## cubic gallium arsenide, gallium-oxygen pair (Ga_As–O_As), charge +1, C1 symmetry
RPBE at r²SCAN's lattice results
remark: the ground state's spin is unsure; the cell may be too small
mean distance from O to 3 Ga neighbours (for the defect's O, 64-site cell, one k-point): 2.017 Å

## zinc blende gallium phosphide (F-43m, No. 216), cadmium-oxygen pair (Cd_Ga–O_P), charge 0, C3v symmetry
HSE06 at r²SCAN's lattice results
mean distance from O to 3 Ga neighbours (for the defect's O, 64-site cell, one k-point): 2.055 Å